tetragonal MgFeRhO4 (space group P4_122, no. 91)
functional: r²SCAN+U shifted to the HSE06 gap
n(E ⊥ c) at 589 nm: 2.50
n (E ∥ c, λ = 589 nm): 2.52

CsFe2F6 (space group Pnma)
functional: r²SCAN+U shifted to the HSE06 gap
refractive index n along [100] at λ = 589 nm: 1.59
RI at 589 nm (along b): 1.58
n (E ∥ c, λ = 589 nm): 1.62

orthorhombic Ra2ThO4 (space group Pbam, no. 55)
functional: r²SCAN shifted to the HSE06 gap
refractive index n along [100] at λ = 589 nm: 1.97
RI at 589 nm (along b): 1.97
n (E ∥ c, λ = 589 nm): 2.01

orthorhombic BaRuOF4 (space group Pbcm, no. 57)
functional: r²SCAN shifted to the HSE06 gap
refractive index n along [100] at λ = 589 nm: 1.84
RI at 589 nm (along b): 4.20
n (E ∥ c, λ = 589 nm): 5.85

monoclinic C10H12CdN2O8S2 (space group P2_1/c, no. 14)
functional: r²SCAN+rVV10 shifted to the HSE06 gap
refractive index at 13° from [001] at a wavelength of 589 nm: 1.56
RI at 589 nm (along b): 1.81
n(589 nm) at 19° from the a axis: 1.83

trigonal PbScInBr6 (space group P312, no. 149)
functional: r²SCAN+rVV10 shifted to the HSE06 gap
n(E ⊥ c) at 589 nm: 2.21
n (E ∥ c, λ = 589 nm): 2.15

hexagonal GdHBrCl (space group P-6m2, no. 187)
functional: r²SCAN+rVV10 shifted to the HSE06 gap
n(E ⊥ c) at 589 nm: 2.04
n (E ∥ c, λ = 589 nm): 1.95

orthorhombic calcium indium sulfide (space group Imma, no. 74)
functional: r²SCAN shifted to the HSE06 gap
refractive index n along [100] at λ = 589 nm: 2.58
RI at 589 nm (along b): 2.64
n (E ∥ c, λ = 589 nm): 2.61

rhombohedral K3Tl4InBr8 (space group R-3m, no. 166)
functional: r²SCAN+rVV10 shifted to the HSE06 gap
n(E ⊥ c) at 589 nm: 2.11
n (E ∥ c, λ = 589 nm): 2.12

orthorhombic TlCeCuS3 (space group Cmcm, no. 63)
functional: r²SCAN shifted to the HSE06 gap
refractive index n along [100] at λ = 589 nm: 3.56
RI at 589 nm (along b): 3.00
n (E ∥ c, λ = 589 nm): 3.76

monoclinic CdIn2Cl2F2 (space group C2/m, no. 12)
functional: r²SCAN+rVV10 shifted to the HSE06 gap
refractive index at 51° from [001] at a wavelength of 589 nm: 2.06
n(589 nm) at 32° from the a axis: 2.23
RI at 589 nm (along b): 2.32

trigonal CsSrLaBr6 (space group P-31c, no. 163)
functional: r²SCAN+rVV10 shifted to the HSE06 gap
n(E ⊥ c) at 589 nm: 1.69
n (E ∥ c, λ = 589 nm): 1.68

LaNpO4(OH)2 (space group P-1)
functional: r²SCAN shifted to the HSE06 gap
refractive index at 61° from [001] at a wavelength of 589 nm: 1.82
n(589 nm) at 27° from the a axis: 2.09
refractive index at 52° from [001] at a wavelength of 589 nm: 2.12

triclinic C14H18N2O5 (space group P-1, no. 2)
functional: r²SCAN+rVV10 shifted to the HSE06 gap
refractive index at 54° from [001] at a wavelength of 589 nm: 1.68
real part of the refractive index at 589 nm with the electric field 19° off the b axis: 1.72
refractive index at 37° from [001] at a wavelength of 589 nm: 1.91

triclinic C15H15MnN4O5 (space group P-1, no. 2)
functional: r²SCAN+rVV10 shifted to the HSE06 gap
refractive index at 30° from [001] at a wavelength of 589 nm: 1.72
real part of the refractive index at 589 nm with the electric field 59° off the b axis: 1.76
real part of the refractive index at 589 nm with the electric field 31° off the b axis: 1.87

monoclinic iron disulfide (space group C2/m, no. 12)
functional: r²SCAN shifted to the HSE06 gap
RI at 589 nm (along b): 3.68
n(589 nm) at 39° from the a axis: 3.93
refractive index at 47° from [001] at a wavelength of 589 nm: 3.98
lab value: FeS2 (Pa-3): refractive index = 3.07

tetragonal Rb2TlCaBr5 (space group P4/mmm, no. 123)
functional: r²SCAN+rVV10 shifted to the HSE06 gap
n(E ⊥ c) at 589 nm: 1.76
n (E ∥ c, λ = 589 nm): 1.80

rhombohedral SrMgAsBr (space group R-3m, no. 166)
functional: r²SCAN+rVV10 shifted to the HSE06 gap
n(E ⊥ c) at 589 nm: 2.51
n (E ∥ c, λ = 589 nm): 2.43

C14H26CdN2O14S2 (space group P-1)
functional: r²SCAN+rVV10 shifted to the HSE06 gap
real part of the refractive index at 589 nm with the electric field 19° off the b axis: 1.55
refractive index at 16° from [001] at a wavelength of 589 nm: 1.77
n(589 nm) at 28° from the a axis: 2.07

monoclinic C10H12N4O3 (space group P2_1, no. 4)
functional: r²SCAN+rVV10 shifted to the HSE06 gap
n(589 nm) at 48° from the a axis: 1.58
RI at 589 nm (along b): 1.83
refractive index at 33° from [001] at a wavelength of 589 nm: 1.96

Ba2Cu2PaSe5 (space group C2/m)
functional: r²SCAN+rVV10 shifted to the HSE06 gap
n(589 nm) at 37° from the a axis: 2.67
refractive index at 11° from [001] at a wavelength of 589 nm: 2.78
RI at 589 nm (along b): 2.83

tetragonal Ba4BiPO (space group I4mm, no. 107)
functional: r²SCAN+rVV10 shifted to the HSE06 gap
n(E ⊥ c) at 589 nm: 3.24
n (E ∥ c, λ = 589 nm): 3.59

monoclinic RbAgZrTe3 (space group P2_1/m, no. 11)
functional: r²SCAN+rVV10 shifted to the HSE06 gap
n(589 nm) at 15° from the a axis: 3.09
RI at 589 nm (along b): 3.33
refractive index at 36° from [001] at a wavelength of 589 nm: 4.23

AgMgBr4 (space group P-1)
functional: r²SCAN+rVV10 shifted to the HSE06 gap
n(589 nm) at 52° from the a axis: 1.74
n(589 nm) at 38° from the a axis: 2.18
refractive index at 28° from [001] at a wavelength of 589 nm: 2.96

monoclinic Tl3PmBi2S6 (space group C2/m, no. 12)
functional: r²SCAN+rVV10 shifted to the HSE06 gap
n(589 nm) at 49° from the a axis: 3.82
RI at 589 nm (along b): 3.83
refractive index at 31° from [001] at a wavelength of 589 nm: 3.86

orthorhombic rhodium hexafluoride
functional: r²SCAN+rVV10 shifted to the HSE06 gap
refractive index n along [100] at λ = 589 nm: 2.29
RI at 589 nm (along b): 2.25
n (E ∥ c, λ = 589 nm): 2.28

monoclinic BiInBr6 (space group C2, no. 5)
functional: r²SCAN shifted to the HSE06 gap + SOC
principal refractive index at 589 nm (axis nearly normal to the ab plane): 2.27
n(589 nm) at 3° from the a axis: 2.34
RI at 589 nm (along b): 2.35

monoclinic GaHTe (space group Cm, no. 8)
functional: r²SCAN+rVV10 shifted to the HSE06 gap
index of refraction at 589 nm for light polarized perpendicular to the ab-plane: 2.70
RI at 589 nm (along b): 2.99
refractive index n along [100] at λ = 589 nm: 2.99

monoclinic Ba3Si2P4 (space group C2/c, no. 15)
functional: r²SCAN+rVV10 shifted to the HSE06 gap
589 nm index of refraction with vibration direction approximately normal to (100): 3.33
RI at 589 nm (along b): 3.41
refractive index at 4° from [001] at a wavelength of 589 nm: 3.42

monoclinic Sr3Ce2ZrN6 (space group C2/m, no. 12)
functional: r²SCAN shifted to the HSE06 gap
principal refractive index at 589 nm (axis nearly normal to the ab plane): 3.29
RI at 589 nm (along b): 3.54
n(589 nm) at 3° from the a axis: 3.59

monoclinic BiMgO(PO4) (space group P2_1/c, no. 14)
functional: r²SCAN shifted to the HSE06 gap
refractive index at 43° from [001] at a wavelength of 589 nm: 1.87
n(589 nm) at 19° from the a axis: 1.92
RI at 589 nm (along b): 1.92

Pb2CrF7 (space group P21/c)
functional: r²SCAN+U shifted to the HSE06 gap
refractive index at 38° from [001] at a wavelength of 589 nm: 1.73
RI at 589 nm (along b): 1.75
n(589 nm) at 39° from the a axis: 1.75